DFT results

DFT-HSE06 run on CuVN2 (I-42d) finished: calculated direct band gap = 1.39 eV
DFT-r2SCAN run on hollandite RbCr4O8 finished: calculated electronic band gap = 0.00 eV
DFT-PBE run on LuScPt2 (Fm-3m) finished: D_calc = 13.23 g/cc, energy above the convex hull of competing phases = 34 meV per atom, cohesive energy (E_coh) = 6.05 eV atom⁻¹, density of states at the Fermi level = 0.55 per eV per atom
DFT-PBE run on RbAgTe (P63/mmc) finished: formation energy from the elements = -0.66 eV atom⁻¹
DFT-r2SCAN run on ScMgIn (Cmmm) finished: bulk modulus B_0 = 61 GPa
DFT-HSE06 run on BiCuS2 (P3m1) finished: calculated direct band gap = 1.05 eV [expt.: BiCuS2 (Pnma): band gap 1.65 eV]
DFT-r2SCAN run on AgIn (Pnma) finished: rigidity modulus = 22 GPa, Young modulus = 60 GPa
DFT-r2SCAN run on BaGd2O4 (Cmcm) finished: average volume per atom = 16.4 Å³/atom
DFT-r2SCAN run on Li5Ga2Al3O10 (R3m) finished: formation energy from the elements = -2.62 eV atom⁻¹
DFT-r2SCAN run on GdPt3P (P4/nmm) (remark: the magnetic order is undecided) finished: net magnetization = 0.00 μB per atom
DFT-r2SCAN run on NbNiSn (F-43m) finished: formation energy from the elements = -0.19 eV atom⁻¹
DFT-r2SCAN run on RaRu2O6 (P-31m) finished: formation energy from the elements = -1.64 eV atom⁻¹